First-principles data

When HfNb2TiO8 (space group Pmm2) is calculated with PBEsol (remark: doubtful), the density of states within about 0.4 eV of the Fermi level is 0.562 states/eV per atom and the spin polarisation near the Fermi level is 21.12 %.
We ran PBE on Ba3Fe2O5S (space group P4/mmm) and found that its density of states within about 0.4 eV of the Fermi level is 0.333 states/eV per atom, its spin polarisation near the Fermi level is -32.48 % and its largest spin moment on one atom is 3.097 μB.
We ran r2SCAN on Co4B3 (space group C2/c) (uniaxially strained by +1% along [001]) and found that its density of states within about 0.4 eV of the Fermi level is 0.758 states/eV per atom, its spin polarisation near the Fermi level is -53.98 % and its largest spin moment on one atom is 1.138 μB.
We ran PBEsol on VCrSe2 (space group C2/m) ((001) in-plane biaxial strain of -1%) and found that its density of states within about 0.4 eV of the Fermi level is 0.656 states/eV per atom and its largest spin moment on one atom is 3.667 μB.
We ran r2SCAN on W2Mo2SeTe7 (space group Pm) and found that its density of states within about 0.4 eV of the Fermi level is 0.274 states/eV per atom.
We ran TPSS on NbSi7C8 (space group Cm) and found that its density of states within about 0.4 eV of the Fermi level is 0.181 states/eV per atom.
We ran PBEsol on RuCoNiAl6 (space group P-3m1) ((0001) in-plane biaxial strain of +1%) and found that its density of states within about 0.4 eV of the Fermi level is 0.518 states/eV per atom, its energy relative to the unstrained cell is 1.687 meV/atom and its mean in-plane stress, positive in tension is 1.759 GPa.
When WVO4 (space group P21/c) (no spin) is calculated with PBE, the density of states within about 0.4 eV of the Fermi level is 0.592 states/eV per atom.
We ran PBEsol on Pd4GeSi3 (space group P21) and found that its density of states within about 0.4 eV of the Fermi level is 0.308 states/eV per atom.
When ZnMn2Se4 (space group Fd-3m) (uniaxially strained by +0.5% along [001]) is calculated with PBEsol, the density of states within about 0.4 eV of the Fermi level is 0.522 states/eV per atom, the spin polarisation near the Fermi level is 26.88 %, the largest spin moment on one atom is 3.528 μB, the energy relative to the unstrained cell is 0.024 meV/atom and the uniaxial stress, positive in tension is 0.199 GPa.
We ran r2SCAN on Fe3Co4PtPd4 (space group Pmm2) (-2.25% (010) biaxial strain, out-of-plane dimension fixed) and found that its density of states within about 0.4 eV of the Fermi level is 0.570 states/eV per atom, its spin polarisation near the Fermi level is -51.07 % and its largest spin moment on one atom is 3.218 μB.
When MnFe2Pd4Ni5 (space group Pmm2) is calculated with r2SCAN, the density of states within about 0.4 eV of the Fermi level is 0.553 states/eV per atom, the spin polarisation near the Fermi level is -49.86 % and the largest spin moment on one atom is 3.942 μB.
We ran PBEsol on Hf3Mo3CN5 (space group P2/m) (on the lattice of Hf3Zr3CN5) and found that its density of states within about 0.4 eV of the Fermi level is 0.432 states/eV per atom.
We ran r2SCAN on Hf3Zr3Al6C10 (space group P3m1) ((11-20) in-plane biaxial strain of +3%) and found that its density of states within about 0.4 eV of the Fermi level is 0.086 states/eV per atom and its mean in-plane stress, positive in tension is 12.52 GPa.
We ran LDA on MgMn2Se4 (space group Fd-3m) (treated as non-magnetic) (remark: doubtful) and found that its density of states within about 0.4 eV of the Fermi level is 1.587 states/eV per atom and its energy relative to the ferromagnetic start is 482.3 meV per Mn atom.
We ran PBE+rVV10L on SnSi2 (space group P3m1) and found that its density of states within about 0.4 eV of the Fermi level is 0.150 states/eV per atom.
We ran PBEsol on Nb3VO8 (space group Cmmm) (uniaxially strained by +2.4% along [001]) and found that its density of states within about 0.4 eV of the Fermi level is 0.504 states/eV per atom, its spin polarisation near the Fermi level is 30.37 %, its largest spin moment on one atom is 1.920 μB, its energy relative to the unstrained cell is 4.283 meV/atom and its uniaxial stress, positive in tension is 5.265 GPa.
We ran PBEsol on Ta6NbC7 (space group Immm) and found that its density of states within about 0.4 eV of the Fermi level is 0.318 states/eV per atom.
We ran r2SCAN+rVV10 on Re2Mo2SeTe7 (space group Pm) and found that its density of states within about 0.4 eV of the Fermi level is 0.406 states/eV per atom.
When Ti3ReS8 (space group P-6m2) (constrained to the Mo3ReS8 lattice) is calculated with optB86b-vdW (remark: doubtful), the density of states within about 0.4 eV of the Fermi level is 0.430 states/eV per atom.
When MoSn3Se8 (space group P-3m1) is calculated with LDA, the density of states within about 0.4 eV of the Fermi level is 0.392 states/eV per atom.
We ran PBEsol on NbWTi2O8 (space group Cm) (-0.5% biaxial strain in the (001) plane) and found that its density of states within about 0.4 eV of the Fermi level is 0.232 states/eV per atom, its energy relative to the unstrained cell is 0.973 meV/atom and its mean in-plane stress, positive in tension is -2.293 GPa.
When TaMo3S7Te (space group Cm) ((100) in-plane biaxial strain of -0.5%) is calculated with vdW-DF-cx, the density of states within about 0.4 eV of the Fermi level is 0.267 states/eV per atom, the energy relative to the unstrained cell is 0.725 meV/atom and the mean in-plane stress, positive in tension is -1.188 GPa.
When NbW2MoSe8 (space group Pmm2) (-2.25% biaxial strain in the (010) plane, other dimensions held) is calculated with PBE+D3(BJ) (remark: doubtful), the density of states within about 0.4 eV of the Fermi level is 0.284 states/eV per atom.